{"formula": "FeCo3PtNi3", "sg": "P-4m2", "xc": "r²SCAN", "electronic DOS in a window of about ±0.4 eV centered on the Fermi energy [states/eV per atom]": 0.785, "spin polarisation near the Fermi level [%]": -65.32, "largest single-site spin moment (m_max) [Bohr magnetons]": 2.987}
{"formula": "PbSiGe2", "sg": "P-4m2, #115", "case": "silicon-site boron, 1/8 substitution", "xc": "LDA", "electronic DOS in a window of about ±0.4 eV centered on the Fermi energy [states/eV per atom]": 0.182}
{"formula": "MnP-type PtGe", "xc": "LAK", "electronic DOS in a window of about ±0.4 eV centered on the Fermi energy [states/eV per atom]": 0.235}
{"formula": "VMoN2", "sg": "P3m1, #156", "case": "vanadium-site iron (site 1 of 2), dopant: Fe, 25%", "xc": "GGA-PBE", "electronic DOS in a window of about ±0.4 eV centered on the Fermi energy [states/eV per atom]": 0.456, "spin polarisation near the Fermi level [%]": 3.92, "net spin magnetization integrated over the cell [Bohr magnetons]": 2.617, "largest single-site spin moment (m_max) [Bohr magnetons]": 2.747}